Sr-Pd-Cu compound SrPd<sub>2</sub>Cu<sub>3</sub> [P6/mmm, no. 191], (0001) facet, 3 Cu termination above SrPd<sub>2</sub> | r2SCAN | work function: 4.45 eV
silicon(IV) oxide, interstitial Ag diffusion, α-quartz, singly positive | RPA+ on HSE06's orbitals (remark: this method missed its lab check) | migration barrier (along [0 0 1]): 0.07 eV